Computed values

compound; symmetry; system; method; calculated E_g [eV]; expt.
LaSn (001) surface; Cmcm, No. 63; 13.2 Å thick layer; HSE06; 0.00; -
yttrium hypocarbide (001) surface; Fd-3m, No. 227; 12.8 Å thick layer; r2SCAN+SOC; 0.00; bulk Y2C (R-3m): band gap = 0 eV (metallic, no gap)
La2Pd2In (100) surface; P4/mbm, No. 127; 11.7 Å thick layer; r2SCAN+SOC; 0.00; -
Ni5Ge; Cmmm; -; HISS; 0.00; -
Hf3PtSe8; C2/m, No. 12; -; HSE06+D3; 0.98; -
MgTl2Cl4; C2/m, No. 12; -; HSE06; 4.29; -
MgTa2Se4; Pnnm, No. 58; -; revPBE0; 1.45; -
La2Pt2In (100) surface; P4/mbm, No. 127; 11.8 Å thick layer; PBEsol; 0.00; -
W3S5Te; Cm, No. 8; -; MS0; 1.14; -
Ti2RuNi2Al5 (101) surface; P4/mmm, No. 123; 11.4 Å thick layer; PBEsol; 0.00; -
RbKNaSb (110) surface; F-43m, No. 216; 14.4 Å thick layer; HISS; 0.94; -
YAuSi; -; (001)-oriented slab, ≈12-Å-thick layer with the outermost Y substituted by Gd, indices in the ordered crystal's lattice basis; r2SCAN; 0.00; -